Computed values

Compound	System	Method	Remark	Result
Cl/Ag(111) with 3.5 Cl atoms nm⁻² adsorbed on the originally clean surface	reaction HCl(g) → Cl(surface) + 1/2 H2(g), simulation cell with a 0.86 nm² cross-section parallel to the surface	RPBE//r2SCAN+rVV10	r2SCAN+rVV10 missed its lab check	mean reaction energy (from zero up to this coverage) -0.34 eV
reconstructed clean β-Ga2O3(010) surface after adsorption of 10.2 H/nm²	reaction 1/2 H2(g) → H(surface), simulation cell with a 1.37 nm² cross-section parallel to the surface	rev-vdW-DF2//r2SCAN+rVV10	not checked against measurements; a rebuilt layer, which a real surface needn't reach	mean reaction energy (from zero up to this coverage) -0.49 eV; mean reaction energy (from 7.3 per nm² up to this coverage) -0.34 eV
S/Ni(111) with 19.2 S atoms nm⁻² adsorbed on the originally clean surface	reaction H2S(g) → S(surface) + H2(g), simulation cell with a 0.62 nm² cross-section parallel to the surface	rev-vdW-DF2//r2SCAN+rVV10	r2SCAN+rVV10 missed its lab check; a rebuilt layer, which a real surface needn't reach; its electronic state is in doubt	mean reaction energy (from zero up to this coverage) -1.11 eV
HCl/AlN(10-10) (9.7 molecules nm⁻² adsorbed on the clean surface)	reaction HCl(g) → HCl(surface, split or whole), simulation cell with a 0.93 nm² cross-section parallel to the surface	HSE06//r2SCAN+rVV10	not checked against measurements; a rebuilt layer, which a real surface needn't reach	mean reaction energy (from zero up to this coverage) -2.07 eV; mean reaction energy (from 6.5 per nm² up to this coverage) -0.25 eV
rearranged form of α-cristobalite SiO2(101) with NH2, after replacing 1.2 NH2 per nm² by Cl	reaction NH2(surface) + 1/2 Cl2(g) → Cl(surface) + 1/2 N2(g) + H2(g), 1.63 nm² cell	r2SCAN+rVV10	not checked against measurements; the surface is metastable, as it has a lower form	mean reaction energy (from zero up to this coverage) -0.27 eV
NiAl(110) + 8.7 S/nm² (adsorbed on the bare surface)	reaction S(g) → S(surface), simulation cell with a 0.92 nm² cross-section parallel to the surface	r2SCAN+rVV10	this method missed its lab check; a rebuilt layer, which a real surface needn't reach	mean reaction energy (from zero up to this coverage) -4.67 eV
otherwise clean (10-10) surface of wurtzite ZnO at an adsorbed hydrogen coverage of 11.9 atoms nm⁻²	reaction H(g) → H(surface), simulation cell with a 1.34 nm² cross-section parallel to the surface	r2SCAN+rVV10	not checked against measurements	mean reaction energy (from zero up to this coverage) -2.62 eV
hydroxylated m-HfO2(-111) with singly coordinated and bridging OH at 2.3 and 2.3 per nm² respectively, after HCl adsorption of 6.1 per nm²	reaction HCl(g) → HCl(surface, split or whole), simulation cell with a 1.31 nm² cross-section parallel to the surface	HSE06//r2SCAN+rVV10	not checked against measurements	mean reaction energy (from zero up to this coverage) -1.05 eV; mean reaction energy (from 4.6 per nm² up to this coverage) -0.24 eV
N/Cu(100) with 15.8 N atoms nm⁻² adsorbed on the originally clean surface	reaction N(g) → N(surface), simulation cell with a 1.01 nm² cross-section parallel to the surface	r2SCAN+rVV10	this method missed its lab check; a rebuilt layer, which a real surface needn't reach	mean reaction energy (from zero up to this coverage) -4.09 eV
S/Al(111) with 10.9 S atoms nm⁻² adsorbed on the originally clean surface	reaction S(g) → S(surface), simulation cell with a 0.83 nm² cross-section parallel to the surface	rev-vdW-DF2//r2SCAN+rVV10	r2SCAN+rVV10 missed its lab check; a rebuilt layer, which a real surface needn't reach	mean reaction energy (from zero up to this coverage) -5.01 eV
Si(110):H, one H on each top Si atom, after substituting Cl for 4.8 H per nm²	reaction H(surface) + HCl(g) → Cl(surface) + H2(g), simulation cell with a 1.25 nm² cross-section parallel to the surface	RPBE//r2SCAN+rVV10	r2SCAN+rVV10 missed its lab check on metals	mean reaction energy (from zero up to this coverage) -0.50 eV; mean reaction energy (from 2.4 per nm² up to this coverage) -0.45 eV
S/Mo(110) with 14.3 S atoms nm⁻² adsorbed on the originally clean surface	reaction 1/2 S2(g) → S(surface), simulation cell with a 0.84 nm² cross-section parallel to the surface	r2SCAN+rVV10	this method missed its lab check; a rebuilt layer, which a real surface needn't reach	mean reaction energy (from zero up to this coverage) -2.67 eV; mean reaction energy (from 10.7 per nm² up to this coverage) -0.99 eV
H/Ir(100) with 20.4 H atoms nm⁻² adsorbed on the originally clean surface	reaction H(g) → H(surface), simulation cell with a 1.18 nm² cross-section parallel to the surface	r2SCAN+rVV10	this method missed its lab check	mean reaction energy (from zero up to this coverage) -3.04 eV
initially clean Ge(100)-p(2×2) with buckled dimers after adsorption of 3.1 HF molecules per nm²	reaction HF(g) → HF(surface, split or whole), simulation cell with a 1.28 nm² cross-section parallel to the surface	RPBE//r2SCAN+rVV10	r2SCAN+rVV10 missed its lab check on metals	mean reaction energy (from zero up to this coverage) -1.05 eV; mean reaction energy (from 1.6 per nm² up to this coverage) -1.05 eV
β-Si3N4(0001) with 6.0 NH2 and 6.0 NH per nm², in which Cl has replaced 2.0 NH2 per nm²	reaction NH2(surface) + 1/2 Cl2(g) → Cl(surface) + 1/2 N2(g) + H2(g), simulation cell with a 1.50 nm² cross-section parallel to the surface	rev-vdW-DF2//r2SCAN+rVV10	not checked against measurements	mean reaction energy (from zero up to this coverage) -0.48 eV
SnO2(110) (rutile, initially clean) following 1:2 O-to-Cl exchange of 1.6 O/nm²	reaction O(surface) + 2 HCl(g) → 2 Cl(surface) + H2O(g), simulation cell with a 1.29 nm² cross-section parallel to the surface	RPBE//r2SCAN+rVV10	not checked against measurements; sensitive to the slab's thickness	mean reaction energy (from zero up to this coverage) -1.33 eV; mean reaction energy (from 0.8 per nm² up to this coverage) -1.30 eV
initially bare anatase TiO2(101) surface at an adsorbed HBr coverage of 0.9 nm⁻²	reaction HBr(g) → HBr(surface, split or whole), simulation cell with a 1.16 nm² cross-section parallel to the surface	HSE06//r2SCAN+rVV10	not checked against measurements	mean reaction energy (from zero up to this coverage) -0.84 eV
initially bare TiN(111), ending in Ti, after replacing 3.2 N per nm² by 3 Cl each	reaction N(surface) + 3 HCl(g) → 3 Cl(surface) + NH3(g), simulation cell with a 0.93 nm² cross-section parallel to the surface	RPBE//r2SCAN+rVV10	not checked against measurements; its electronic state is in doubt; r2SCAN+rVV10's magnetism here may be an artefact	mean reaction energy (from zero up to this coverage) -4.46 eV; mean reaction energy (from 1.1 per nm² up to this coverage) -4.09 eV
HF-treated amorphous InGaZnO4 (bare before treatment, 0.9 HF/nm² adsorbed)	reaction HF(g) → HF(surface, split or whole), simulation cell with a 1.16 nm² cross-section parallel to the surface	rev-vdW-DF2//r2SCAN+rVV10	not checked against measurements; one patch of a glass that a learned potential made	mean reaction energy (from zero up to this coverage) -1.64 eV
Si0.5Ge0.5(100), with OH on each dimer's Si and H on its Ge, on alternate sides of the row, after replacing 0.8 OH per nm² by Cl	reaction OH(surface) + HCl(g) → Cl(surface) + H2O(g), simulation cell with a 1.23 nm² cross-section parallel to the surface	r2SCAN+rVV10	this method missed its lab check on metals; one random arrangement of the alloy	mean reaction energy (from zero up to this coverage) -0.24 eV
F/W(110) with 4.7 F atoms nm⁻² adsorbed on the originally clean surface	reaction 1/2 F2(g) → F(surface), simulation cell with a 0.85 nm² cross-section parallel to the surface	r2SCAN+rVV10	this method missed its lab check	mean reaction energy (from zero up to this coverage) -4.19 eV; mean reaction energy (from 3.5 per nm² up to this coverage) -4.18 eV
hydroxylated α-Al2O3(0001) at 15.3 bridging OH per 100 Å², after replacing 0.7 OH per 100 Å² by Cl	reaction OH(surface) + HCl(g) → Cl(surface) + H2O(g), simulation cell with a 1.37 nm² cross-section parallel to the surface	r2SCAN+rVV10	not checked against measurements	mean reaction energy (from zero up to this coverage) 0.36 eV
H/Pt(111) with 11.2 H atoms nm⁻² adsorbed on the originally clean surface	reaction H(g) → H(surface), simulation cell with a 0.80 nm² cross-section parallel to the surface	RPBE//r2SCAN+rVV10	r2SCAN+rVV10 missed its lab check; r2SCAN+rVV10's magnetism here may be an artefact	mean reaction energy (from zero up to this coverage) -2.55 eV
O-substituted monolayer MoS2 (5.7 S replaced per nm², 2 O per replaced S)	reaction S(surface) + 2 H2O(g) → 2 O(surface) + H2S(g) + H2(g), simulation cell with a 1.40 nm² cross-section parallel to the surface	HSE06//r2SCAN+rVV10	not checked against measurements; a rebuilt layer, which a real surface needn't reach	mean reaction energy (from zero up to this coverage) 3.08 eV; mean reaction energy (from 2.9 per nm² up to this coverage) 2.49 eV
HF/fluorinated In2O3(111) (bixbyite, 4.5 HF per nm² adsorbed on a surface with 3.4 bridging F per nm²)	reaction HF(g) → HF(surface, split or whole), simulation cell with a 1.78 nm² cross-section parallel to the surface	HSE06//r2SCAN+rVV10	not checked against measurements; a rebuilt layer, which a real surface needn't reach	mean reaction energy (from zero up to this coverage) -1.09 eV; mean reaction energy (from 3.4 per nm² up to this coverage) -1.09 eV
initially clean bixbyite Y2O3(111) with 3.1 O atoms per nm² each replaced by 2 Cl	reaction O(surface) + 2 HCl(g) → 2 Cl(surface) + H2O(g), simulation cell with a 1.94 nm² cross-section parallel to the surface	RPBE//r2SCAN+rVV10	not checked against measurements; a rebuilt layer, which a real surface needn't reach	mean reaction energy (from zero up to this coverage) -2.25 eV; mean reaction energy (from 1.5 per nm² up to this coverage) -1.61 eV
Br/Ru(0001) with 1.3 Br atoms nm⁻² adsorbed on the originally clean surface	reaction Br(g) → Br(surface), simulation cell with a 0.76 nm² cross-section parallel to the surface	r2SCAN+rVV10	this method missed its lab check	mean reaction energy (from zero up to this coverage) -3.92 eV
(010)-oriented NiSi (Pnma axes, b shortest) with 3.5 fluorine atoms per square nanometer adsorbed on its previously bare surface	reaction 1/2 F2(g) → F(surface), simulation cell with a 1.13 nm² cross-section parallel to the surface	rev-vdW-DF2//r2SCAN+rVV10	not checked against measurements; the starting surface has a lower form	mean reaction energy (from zero up to this coverage) -4.36 eV; mean reaction energy (from 0.9 per nm² up to this coverage) -4.35 eV
hydroxylated monoclinic ZrO2(-111), with 4.5 bridging OH per nm², after replacing 1.5 OH per nm² by Cl	reaction OH(surface) + 1/2 Cl2(g) → Cl(surface) + 1/2 O2(g) + 1/2 H2(g), simulation cell with a 1.33 nm² cross-section parallel to the surface	rev-vdW-DF2//r2SCAN+rVV10	not checked against measurements	mean reaction energy (from zero up to this coverage) 1.00 eV
initially clean MgO(100) with 2.8 nm⁻² of O replaced, each by 2 F	reaction O(surface) + 2 HF(g) → 2 F(surface) + H2O(g), simulation cell with a 1.41 nm² cross-section parallel to the surface	HSE06//r2SCAN+rVV10	not checked against measurements; a rebuilt layer, which a real surface needn't reach	mean reaction energy (from zero up to this coverage) -2.02 eV; mean reaction energy (from 0.7 per nm² up to this coverage) -2.25 eV